Computed values

[r²SCAN+rVV10//rev-vdW-DF2] conversion of surface-bound cyclo[C(CHC)CCHCHCH] to cyclo[C(CHC)CCCHCH] by O adatoms, with OH* as co-product, on Ru(0001) (remark: not checked against measurements): reaction energy for separately adsorbed reactants and products = 0.70 eV
[r²SCAN+rVV10//rev-vdW-DF2] decomposition of surface-bound MoO2Br to surface-bound MoOBr and oxygen adatom on Mo(111) (remark: this method puts whole depositions too far uphill): reaction energy for separately adsorbed reactants and products = 0.39 eV